Computed values

Q: What does PBE0-D3(BJ)//ωB97X-D3(BJ) give for the gas-phase dissociation OsMe3 → OsMe2 + CH3 (remark: not checked against measurements)?
A: The energy required to break the bond at T = 0 K is 2.69 eV.

Q: What does PBEsol on HSE06 geometries give for gold at an interstitial site (Au$_{\mathrm{i}}$) in beta-N$_4$Si$_3$ (-2 charge state, S = 1/2, symmetry close to Cs) (remark: this charge is never the stable one)?
A: The total net spin on gold atoms is 0.09 electrons, the total net spin on nitrogen atoms is 0.38 electrons and the total net spin on silicon atoms is 0.53 electrons.

Task: estimate the PBEsol on HSE06 geometries result for Al on Ga's site next to interstitial F in InGaZnO4 (P2/m) (Ga and Zn ordered in rows, charge +2, spin 3/2, about C1 symmetry, nucleus: F with 1 Al at 1.84 Å and 2 Zn at 2.01 to 2.03 Å, part of the defect, 2.28 Å from the atom with the most spin) (remark: in a test radical the isotropic part was over 25% off the all-electron value).
Answer: isotropic part of the fluorine-19 hyperfine coupling -9.88 MHz and b(¹⁹F) in A∥ = a + 2b -11.7 MHz

Task: estimate the r²SCAN-D4//ωB97X-D3(BJ) result for the CFClI + F⁻ channel of DEA to gaseous CF$_2$ClI (remark: not checked against measurements).
Answer: thermochemical threshold E$_{th}$(0 K) 1.38 eV